Calculated properties

Q: What does r²SCAN give for aluminum(III) oxide [Cmcm]?
A: The net moment is 0.0 μB/atom.

Task: estimate the HSE06 result for Sc<sub>3</sub>ZnMgSbS<sub>8</sub> [P2<sub>1</sub>/m].
Answer: theoretical least direct gap 2.16 eV, density 3.27 g/cm³ and energy above competing phases 67 meV/atom

Q: What does r2SCAN+rVV10 give for InZnN<sub>2</sub>(2 1 3) [I-42d]?
A: The surface energy is 0.8 J/m2.

Q: What does HSE06 give for RuSc<sub>2</sub>Ge [F-43m]?
A: The energy of formation is -0.6 eV/atom.

Q: What does r²SCAN give for Cd<sub>2</sub>PCl [I-42d]?
A: The volume is 28 Å³/atom.

Task: estimate the r2SCAN+rVV10 result for Al<sub>5</sub>Ni<sub>2</sub>Te<sub>2</sub> [P-3m1].
Answer: net moment 0.0 μB/atom

Q: What does r²SCAN give for CdZnAs2 [Pca21]?
A: The shear modulus is 23 GPa and the Young's modulus is 61 GPa.

Task: estimate the derived from Boltzmann transport at a constant relaxation time (r2SCAN's bands fitted to HSE06's, with spin-orbit coupling), and from Boltzmann transport with scattering in proportion to the density of states (r2SCAN's bands fitted to HSE06's, with spin-orbit coupling) result for SnRa<sub>3</sub>O [Pm-3m] (temperature: 300, bands: hse06).
Answer: Seebeck coefficient without doping at 300 K on which both models agree 10 μV/K

Task: estimate the Boltzmann equation in PET-MAD, on a structure that the potential relaxed and DFT didn't result for IrGaSe<sub>3</sub> [Pnma] (temperature: 300).
Answer: mean lattice thermal conductivity at 300 K by the Boltzmann equation in a learned potential 11.49 W/(m K), lattice thermal conductivity in its best direction at 300 K by the Boltzmann equation in a learned potential 23.26 W/(m K), lattice thermal conductivity in its worst direction at 300 K by the Boltzmann equation in a learned potential 5.34 W/(m K), ratio of the best direction's lattice thermal conductivity to the worst's at 300 K by the Boltzmann equation in a learned potential 4.36, mean lattice thermal conductivity with one isotope of each element at 300 K by the Boltzmann equation in a learned potential 11.75 W/(m K) and mean width of the phonons, as a share of their frequency, at 300 K by the Boltzmann equation in a learned potential 0.63 %

Task: estimate the LDA result for strontium molybdenum trioxide [Pm-3m].
Answer: shear modulus 90 GPa and Young's modulus 238 GPa
Experimentally, it has a shear modulus of 70 GPa (cubic perovskite).

Task: estimate the r²SCAN result for LiAg4 [I4/m].
Answer: density 8.69 g/cm³, energy above competing phases 0 meV/atom, cohesive energy 2.71 eV/atom and states at Fermi level 0.25 per eV per atom

Task: estimate the r2SCAN with the coupling to phonons result for ZrTa5C5 [C2/m].
Answer: Sommerfeld coefficient γ in r2SCAN 10.78 mJ/(mol K²)